Simulation summary

We ran r2SCAN+rVV10 on NiAs-type MgSe and found that its density ρ is 4.04 g/cm^3, its decomposition energy (negative if stable) is 264 meV atom⁻¹ and its crystal binding energy relative to isolated atoms is 3.47 eV atom⁻¹. Experimentally, MgSe (phase not stated) has a cohesive energy of 662 kJ/mol (heats of formation). Experimentally, MgSe (rock salt, Fm-3m) has a density of 4.2 g/cm³.
We ran r2SCAN+rVV10 on BiZn2RhO5 [Pmc21] and found that its density ρ is 7.63 g/cm^3, its decomposition energy (negative if stable) is 36 meV atom⁻¹ and its crystal binding energy relative to isolated atoms is 4.24 eV atom⁻¹.
When MgTaO [Cm] is calculated with DFT (r2SCAN), the density ρ is 9.95 g/cm^3 and the decomposition energy (negative if stable) is 48 meV atom⁻¹.
We ran r2SCAN+rVV10 on SnSe3 [I4/mmm] and found that its density ρ is 6.04 g/cm^3, its decomposition energy (negative if stable) is 229 meV atom⁻¹, its crystal binding energy relative to isolated atoms is 3.00 eV atom⁻¹ and its density of states at the Fermi energy is 0.27 per eV per atom.